Q: What does LDA give for scheelite-type lithium scandium tetrafluoride(001) surface (film 10.0 angstroms in thickness)?
A: The ionisation energy is 9.34 eV.

Q: What does HSE06+D3 give for a freestanding sheet of MoSeTe (space group Pnnm) (N = 3 layers)?
A: The ionisation energy is 5.28 eV.

Task: estimate the HSE result for NiIrSr2O6(100) surface (space group I4/m) (film 8.2 angstroms in thickness).
Answer: ionisation energy 4.87 eV

Q: What does r²SCAN give for the (010) surface of BaSI (space group C2/m) (6.4 Å film)?
A: The ionisation energy is 4.75 eV.

As measured, CdTe (phase not stated) has an ionisation energy of 5.78 eV (photothreshold).
Q: What does r²SCAN give for the (100) surface of CdTe (cadmium(II) telluride) (space group Pbca) (film 7.8 angstroms in thickness)?
A: The ionisation energy is 5.68 eV.

Q: What does r²SCAN give for SrB2C2(100) surface (space group P4/mbm) (film 5.4 angstroms in thickness)?
A: The ionisation energy is 4.31 eV.

Q: What does vdW-DF2 give for the (110) surface of La2Ti2O7 (space group C2/m) (11.6 Å film)?
A: The ionisation energy is 6.45 eV.

Q: What does HSE give for cotunnite hafnium dioxide(010) surface (space group Pnma) (film 8.2 angstroms in thickness)?
A: The ionisation energy is 8.19 eV.

Q: What does HSE give for the (010) surface of KNaC2 (space group Pnma) (5.4 Å film)?
A: The ionisation energy is 4.90 eV.

Q: What does r2SCAN+D3(BJ)-ATM give for a freestanding sheet of Ga4TeSeS2 (space group Pm) (1 layer thick) (remark: doubtful)?
A: The ionisation energy is 5.54 eV.

Task: estimate the HSEsol result for TlCaSbCl6(11-20) surface (space group P312) (film 3.5 angstroms in thickness).
Answer: ionisation energy 7.22 eV

Task: estimate the vdW-DF-C09 result for the (100) surface of ZnGeO3 (zinc metagermanate) (space group Pnma) (film 10.1 angstroms in thickness).
Answer: ionisation energy 6.47 eV

Q: What does HSE give for BiZnSrH(11-20) surface (space group P3m1) (film 13.5 angstroms in thickness)?
A: The ionisation energy is 4.52 eV.

Task: estimate the HSE result for Bi2CaO4(110) surface (space group C2/m) (film 13.3 angstroms in thickness).
Answer: ionisation energy 6.27 eV

Task: estimate the WC result for the (010) surface of KAsF6 (potassium hexafluoroarsenate(V)) (space group C2/m) (film 11.5 angstroms in thickness).
Answer: ionisation energy 9.46 eV

Task: estimate the r²SCAN result for Ga5N2As2Sb(11-20) surface (space group R3m) (film 7.4 angstroms in thickness).
Answer: ionisation energy 5.06 eV